{"compound": "tetragonal In4NP2As", "space_group": "I-42m", "method": "r²SCAN", "remark": "doubtful: a label or description may not fit the structure that was computed", "E − E(Pmm2 order, 29% unlike pairs) [meV atom⁻¹]": -22.62}